First-principles data

am-SiO2 with a surface OH concentration of 4.1 per nm², C atom (in a molecule with no bond to the surface; bonded to 2 C; one of 2 alike) of intact adsorbed 3-hexyne, coverage 0.69 per nm² / r2SCAN on r2SCAN+rVV10 geometries (remark: one small patch, and a learned potential made the glass; the surface is metastable, as it has a lower form) / initial-state Bader charge of C (no core hole): -0.15 e / C Bader charge (core-hole state, incl. hole charge): -1.30 e / adsorbate's uptake of Bader electrons in response to core ionisation (overstates the charge transfer): 0.09
bare RuAl(110), C atom (in CH3; bonded to 3 H, and to 2 Ru of the surface) of reacted AlMe2(OiPr) (split into C4H10AlO (on Al and Ru) and CH3 (on Ru)), coverage 1.00 per nm² / r2SCAN on r2SCAN+rVV10 geometries (remark: other products may be lower) / initial-state Bader charge of C (no core hole): -0.37 e / C Bader charge (core-hole state, incl. hole charge): -1.12 e / adsorbate's uptake of Bader electrons in response to core ionisation (overstates the charge transfer): 0.70